Computed values

## monoclinic ZrO2 (P21/c), Cl on O's site next to Sc on Zr's site, charge +1, spin 1/2, on the O site with 3 Zr at a mean 2.09 Å, about C1 symmetry, nucleus: Zr with 7 O at 2.06 to 2.26 Å, 2.26 Å from the atom with the most spin
r²SCAN on HSE06 geometries results
remark: this charge is never the stable one
quadrupole coupling eQVzz/h of ⁹¹Zr: -27.4 MHz
net spin on the atom (in its Voronoi cell): -0.008 electrons

## HfZrO4 (Pc), F on O's site next to N on O's site, polar orthorhombic phase, Hf and Zr in alternate (001) planes, charge -1, spin 1/2, on the O site with 1 Hf and 2 Zr at a mean 2.11 Å and the O site with 2 Hf and 2 Zr at a mean 2.19 Å, about C1 symmetry, nucleus: Zr with 6 O at 2.11 to 2.41 Å and 1 F at 2.17 Å, with the most spin
PBEsol on HSE06 geometries results
remark: not checked against measurements
quadrupole coupling eQVzz/h of ⁹¹Zr: 21.7 MHz